At the r2SCAN+rVV10 level, an N dangling bond (backed by two Si and one Ga) near the interface of Si3N4 on the polar faces of Al0.25Ga0.75N (1.1 Å into the amorphous Si3N4 from interface 1, the metal face, (0001), of Al0.25Ga0.75N against Si3N4, total charge 0, reaction: N• + H2 → N-H + H) (remark: one path at one site in one model; the released atom ends up bonded, not free; not checked against measurements) shows an energy change of the reaction (products minus reactants) of -1.70 eV. According to PBEsol + Boltzmann transport with a constant mean free path, Mo₅Ge₃ (I4/mcm) (structure optimized with r2SCAN) (remark: the same calculation in r2SCAN missed its lab check) has an effective carrier density derived from the magnitude of the averaged Hall coefficient at 295 K of 1.96 ×10²² cm⁻³ and a Hall mobility μ_H at 295 K per nanometer of mean free path of 1.91 cm²/Vs. According to optB88-vdW//rev-vdW-DF2, the Al(CH₃)F₂ adsorbate on Rh(111) (remark: the same calculation in rev-vdW-DF2 missed its lab check; some starts fell apart, so it may be short-lived) has an adsorption energy E_ads (negative = bound) of -1.25 eV and a formation energy ΔE_f with respect to solid aluminum and gaseous CH₄, HF and H₂ of -3.60 eV. At the HSE06 ΔSCF on r2SCAN geometries level, a germanium atom occupying a hafnium lattice site (GeHf) in hafnon (HfSiO₄) (charge 0, atom: O with 1 Si at 1.60 Å and 1 Hf at 2.02 Å, 2.7 Å from the defect) (remark: such values missed their lab check) shows an O 1s core-electron binding energy shift (ΔCEBE) relative to the pristine lattice of -0.80 eV. At the r2SCAN+rVV10 level, a P4mm BaTiO₃(001) slab between two SrO-terminated SrRuO₃(001) electrodes held at the same potential (17 cation planes thick, ending in TiO2, cubic perovskite SrRuO3 strained to fit the film, abrupt single-domain model, with Al in place of all the outermost cations at its top interface, polarized toward the top interface, at the interface that the polarization points toward) (remark: not checked against measurements) shows a density of atomic contacts across the interface between film-side Al and electrode-side O of 6.4 per nm², a d_min(Al_film–O_electrode) of 1.92 angstrom, an avg. contact length, film Al to electrode O of 1.92 angstrom, a density of atomic contacts across the interface between film-side O and electrode-side Sr of 25.4 per nm², a d_min(O_film–Sr_electrode) of 2.58 angstrom and an avg. contact length, film O to electrode Sr of 2.58 angstrom. At the HSE06 on r2SCAN+rVV10 geometries level, an unsupported 6-cation-layer ZrO₂ (100) slab cleaved from the cubic Fm-3m phase (no adsorbates, symmetry imposed) (remark: not checked against measurements; keeps its phase only while its symmetry is held; the k-mesh can miss a band edge) shows an average ionization potential of the two surfaces of 7.69 eV, a mean electron affinity of the two faces of 3.93 eV and a calculated band-gap energy (counting any surface states) of 3.76 eV. At the rev-vdW-DF2 level, SiOC(CF3)(CHC(CF3)(O)) adsorbed on Ir(111) (remark: some starts fell apart, so it may be short-lived) shows a Bader charge on the adsorbate (net) of 0.33 e, a Δφ on adsorption at 1.61 nm² per adsorbate of 0.14 eV and a highest harmonic vibrational frequency of the adsorbate of 3053 cm-1. According to HSE06 + Boltzmann transport with a constant mean free path, WHfSi (Pnma) (r²SCAN meta-GGA geometry, axes labelled c, a, b from longest to shortest) (remark: the same calculation in r2SCAN missed its lab check; a component's sign depends on the scattering that is assumed) has an ordinary R_H (B ∥ a, B → 0, 295 K) of -0.278 ×10⁻¹⁰ m³/C, a low-field Hall coefficient R_0 for H ∥ b at T = 295 K of -3.09 ×10⁻¹⁰ m³/C, an ordinary part of the weak-field Hall coefficient at 295 K for H//c (R_H < 0 if electron-like) of 0.681 ×10⁻¹⁰ m³/C and a direction-averaged ordinary low-field Hall coefficient R_H at 295 K (negative for electrons) of -0.896 ×10⁻¹⁰ m³/C. According to a collision-limit estimate on ωB97M(2)//PBE0-D3(BJ), the gas-phase reaction Fe(CO)4(CNMe) → Fe(CO)3(CNMe) + CO (CNMe: methyl isocyanide) (remark: not checked against measurements; far from the other functionals; a ground state's spin is unsure) has a common logarithm of an upper bound on the high-pressure-limit rate constant in s⁻¹ at 200 °C of -8.7, a common logarithm of an upper bound on the high-pressure-limit rate constant in s⁻¹ at 300 °C of -3.6 and a common logarithm of an upper bound on the high-pressure-limit rate constant in s⁻¹ at 400 °C of -0.1. According to rev-vdW-DF2//r2SCAN+rVV10, the etch step (*Si)SiH3 + H(g) → *Si• + SiH4(g) (H• breaking the last Si-Si back bond; once the site has reacted with 2 H2) on H-terminated Si₀.₅Ge₀.₅(100)-(2×1) with one H per dimer atom (at a site with one Si that starts bonded to H at 1.48, H at 1.49, H at 1.49 and Si at 2.35 Å, whose 2.35 Å bond breaks, 1.22 nm² cell) (remark: r2SCAN+rVV10 missed its lab check on barriers; no saddle was found; one random arrangement of the alloy; semilocal DFT tends to lower or remove radicals' barriers) has an effective activation energy E_a,eff (largest rise from any state to any subsequent state, desorption included) of 0.29 eV. At the r2SCAN ΔSCF on r2SCAN+rVV10 geometries level, a surface Si atom (bonded to 3 O, and to N of the adsorbate; 1.5 Å below the adsorbate-free surface's top heavy atom) beside reacted Zr(NEtMe)4 (split into C9H24N3Zr (on O and Si) and C3H8N (on Si)) on dried amorphous SiO2, with strained, exposed Si and 1.4 free OH per nm² (coverage 0.69 per nm²) (remark: its lab check passed, but had no case like this; one small patch, and a learned potential made the glass; the surface is metastable, as it has a lower form; other products may be lower) shows a BE(Si 2p3/2) relative to E_vac of the surface prior to adsorption (single-line experimental calibration) of 108.78 eV, a ΔE_B(Si 2p3/2) relative to the substrate line of -0.03 eV, a Si 2p3/2 initial-state shift vs. the substrate line of 0.36 eV and a final-state (screening) contribution to the Si 2p3/2 binding energy shift from the substrate line of -0.39 eV. According to RPBE at r2SCAN's lattice, a carbon atom occupying an oxygen lattice site neighboring a molybdenum atom occupying an indium lattice site (CO–MoIn) in cubic In₂O₃ (C1 geometry, q = +3) has a bond length r(C–O) in the defect centre of 1.343 angstrom.